Computed values

Compound  Case  Theory  Remark  Energy required for desorption of the etch product [eV]
bare Cu2O(111)  reaction CuCl(NH3)2* + H* (on O) → Cu vacancy holding 1 H + CuCl(NH3)2(g) at a top Cu atom (originally bonded to 1 O), 1.24 nm² cell  RPBE//r²SCAN+rVV10  not checked against measurements; a state may be metastable; another spin state is close in energy; its electronic state is in doubt  1.85
fivefold-coordinated site on GaF3(01-12)  reaction Ga(acnac)* + 2 F* → Ga vacancy + GaF2(acnac)(g) (acnac = 4-iminopent-2-en-2-olate) at a top Ga atom (originally bonded to 5 F), 2.01 nm² cell  rev-vdW-DF2//r²SCAN+rVV10  not checked against measurements  3.91
ZnF2 (101)  reaction Zn* + 2 F* → Zn vacancy + ZnF2(g) at a top Zn atom (originally bonded to 5 F), 1.32 nm² cell  r²SCAN+rVV10  not checked against measurements  3.72
amorphous ZrF4  reaction Zr(NMe2)* + 3 F* → Zr vacancy + ZrF3(NMe2)(g) at a top Zr atom (originally bonded to 6 F), 1.39 nm² cell  ωB97M-V//r²SCAN+rVV10  not checked against measurements; one site of one small amorphous model  3.37